First-principles data

At the PET-MAD-S 1.6 (machine-learned potential) level, GaCaSr (No. 129) shows an elastic stiffness coefficient c<sub>11</sub> of 20.16 GPa, an elastic stiffness coefficient c<sub>12</sub> of 29.77 GPa, an elastic stiffness coefficient c<sub>13</sub> of 21.72 GPa, an elastic stiffness coefficient c<sub>33</sub> of 37.98 GPa and an elastic stiffness coefficient c<sub>44</sub> of 14.19 GPa.
At the r²SCAN level, Nb<sub>2</sub>Ca<sub>4</sub>Se<sub>9</sub> (No. 176) shows an elastic stiffness coefficient c<sub>11</sub> of 46.27 GPa, an elastic stiffness coefficient c<sub>12</sub> of 76.47 GPa, an elastic stiffness coefficient c<sub>13</sub> of 28.33 GPa, an elastic stiffness coefficient c<sub>33</sub> of 44.72 GPa and an elastic stiffness coefficient c<sub>44</sub> of 15.70 GPa.
According to PET-MAD-S 1.6+D3(BJ) (machine-learned potential), Sn<sub>2</sub>PAs (No. 160) has an elastic stiffness coefficient c<sub>11</sub> of 74.72 GPa, an elastic stiffness coefficient c<sub>12</sub> of 23.93 GPa, an elastic stiffness coefficient c<sub>13</sub> of 3.11 GPa, an elastic stiffness coefficient c<sub>33</sub> of 29.61 GPa and an elastic stiffness coefficient c<sub>44</sub> of -1.90 GPa.
At the PET-OMat-S (machine-learned potential) level, Al<sub>6</sub>CuZnBa<sub>2</sub> (No. 166) shows an elastic stiffness coefficient c<sub>11</sub> of 58.25 GPa, an elastic stiffness coefficient c<sub>12</sub> of 62.73 GPa, an elastic stiffness coefficient c<sub>13</sub> of 28.98 GPa, an elastic stiffness coefficient c<sub>33</sub> of 98.47 GPa and an elastic stiffness coefficient c<sub>44</sub> of 22.42 GPa.
According to HSE06, AgK<sub>2</sub>F<sub>5</sub> (No. 123) (remark: doubtful: it relaxed to a cell whose proportions differ from the given one's by over 8%) has an elastic stiffness coefficient c<sub>11</sub> of 35.87 GPa, an elastic stiffness coefficient c<sub>12</sub> of 5.86 GPa, an elastic stiffness coefficient c<sub>13</sub> of 6.54 GPa, an elastic stiffness coefficient c<sub>33</sub> of 69.12 GPa, an elastic stiffness coefficient c<sub>44</sub> of -17.20 GPa and a highest phonon frequency at q = 0 for the cell used in the calculation of 569.2 cm^-1.
At the PBEsol level, Sr<sub>2</sub>GeTe<sub>2</sub>F<sub>2</sub> (No. 115) (remark: doubtful: the cell is unstable against strain in DFT) shows an elastic stiffness coefficient c<sub>11</sub> of 75.25 GPa, an elastic stiffness coefficient c<sub>12</sub> of 26.50 GPa, an elastic stiffness coefficient c<sub>13</sub> of 36.24 GPa, an elastic stiffness coefficient c<sub>33</sub> of 66.27 GPa and an elastic stiffness coefficient c<sub>44</sub> of -25.99 GPa.
At the MACE-MPA-0 (machine-learned potential) level, Zn<sub>3</sub>PbSe<sub>4</sub> (No. 215) shows an elastic stiffness coefficient c<sub>11</sub> of 52.92 GPa, an elastic stiffness coefficient c<sub>12</sub> of 37.88 GPa and an elastic stiffness coefficient c<sub>44</sub> of -11.47 GPa.
According to SevenNet-0 (machine-learned potential), CuNiTaSi<sub>2</sub> (No. 119) has an elastic stiffness coefficient c<sub>11</sub> of 87.33 GPa, an elastic stiffness coefficient c<sub>12</sub> of 310.8 GPa, an elastic stiffness coefficient c<sub>13</sub> of 165.1 GPa, an elastic stiffness coefficient c<sub>33</sub> of 237.4 GPa and an elastic stiffness coefficient c<sub>44</sub> of 34.12 GPa.
At the LDA level, SnCd<sub>3</sub>Se<sub>4</sub> (No. 121) (remark: doubtful: the cell is unstable against strain in DFT) shows an elastic stiffness coefficient c<sub>11</sub> of 63.33 GPa, an elastic stiffness coefficient c<sub>12</sub> of 53.24 GPa, an elastic stiffness coefficient c<sub>13</sub> of 52.67 GPa, an elastic stiffness coefficient c<sub>33</sub> of 62.22 GPa and an elastic stiffness coefficient c<sub>44</sub> of -14.25 GPa.
At the PBEsol level, V<sub>3</sub>TaTi<sub>4</sub>C<sub>4</sub> (No. 160) (remark: doubtful: the cell is unstable against strain in DFT) shows an elastic stiffness coefficient c<sub>11</sub> of 259.6 GPa, an elastic stiffness coefficient c<sub>12</sub> of 161.9 GPa, an elastic stiffness coefficient c<sub>13</sub> of 119.1 GPa, an elastic stiffness coefficient c<sub>33</sub> of 338.4 GPa and an elastic stiffness coefficient c<sub>44</sub> of 41.09 GPa.
At the PBEsol level, TaRu2Al (I-4m2) (remark: doubtful: the cell is unstable against strain in DFT) shows an elastic stiffness coefficient c<sub>11</sub> of 261.1 GPa, an elastic stiffness coefficient c<sub>12</sub> of 324.1 GPa, an elastic stiffness coefficient c<sub>13</sub> of 161.1 GPa, an elastic stiffness coefficient c<sub>33</sub> of 374.9 GPa and an elastic stiffness coefficient c<sub>44</sub> of 94.36 GPa.
According to MACE-MPA-0 (machine-learned potential), BaLu2Se4 (Fd-3m) has an elastic stiffness coefficient c<sub>11</sub> of 38.43 GPa, an elastic stiffness coefficient c<sub>12</sub> of 46.30 GPa and an elastic stiffness coefficient c<sub>44</sub> of 3.43 GPa.
According to PBEsol, PbZn2HgS4 (I-42m) (remark: doubtful: the cell is unstable against strain in DFT) has an elastic stiffness coefficient c<sub>11</sub> of 69.84 GPa, an elastic stiffness coefficient c<sub>12</sub> of 51.23 GPa, an elastic stiffness coefficient c<sub>13</sub> of 54.81 GPa, an elastic stiffness coefficient c<sub>33</sub> of 84.31 GPa and an elastic stiffness coefficient c<sub>44</sub> of -6.45 GPa.
At the PET-MAD-S 1.6 (machine-learned potential) level, SnSrNa<sub>2</sub>Te<sub>4</sub> (No. 121) shows an elastic stiffness coefficient c<sub>11</sub> of 38.85 GPa, an elastic stiffness coefficient c<sub>12</sub> of 13.53 GPa, an elastic stiffness coefficient c<sub>13</sub> of 17.47 GPa, an elastic stiffness coefficient c<sub>33</sub> of 47.17 GPa and an elastic stiffness coefficient c<sub>44</sub> of 4.31 GPa.
At the MACE-MPA-0 (machine-learned potential) level, KInRuH6 (P312) shows an elastic stiffness coefficient c<sub>11</sub> of 114.8 GPa, an elastic stiffness coefficient c<sub>12</sub> of 66.57 GPa, an elastic stiffness coefficient c<sub>13</sub> of 15.34 GPa, an elastic stiffness coefficient c<sub>33</sub> of 44.83 GPa and an elastic stiffness coefficient c<sub>44</sub> of -1.61 GPa.
According to PBEsol, Fe<sub>2</sub>KIO<sub>6</sub> (No. 146) (remark: doubtful: the cell is unstable against strain in DFT) has an elastic stiffness coefficient c<sub>11</sub> of 143.4 GPa, an elastic stiffness coefficient c<sub>12</sub> of 65.12 GPa, an elastic stiffness coefficient c<sub>13</sub> of 11.40 GPa, an elastic stiffness coefficient c<sub>33</sub> of 74.34 GPa and an elastic stiffness coefficient c<sub>44</sub> of -2.71 GPa.